Calculated properties

## CaGaSn (P63/mmc), (10-16) surface
r²SCAN results
surface energy: 0.76 J/m2

## L11 PtCu(02-21) surface (R-3m)
r²SCAN results
surface energy: 1.95 J/m2

## Heusler Cu2ZrAl (Fm-3m), (111) surface
r²SCAN results
surface energy: 1.90 J/m2

## Sc-Mg-Co compound Sc2Mg4Co (I4/mmm), (001)-oriented surface
r²SCAN results
surface energy: 0.77 J/m2